Computed values

| crystal | space group | theory | ΔH<sub>f</sub> [eV/atom] |
|---|---|---|---|
| C<sub>8</sub>H<sub>14</sub>O<sub>2</sub>N<sub>2</sub> | P-1, no. 2 | r2SCAN+rVV10 | -0.32 |
| MgIn<sub>12</sub>Sn<sub>3</sub> | P4/mmm, no. 123 | DFT-r2SCAN | 0.03 |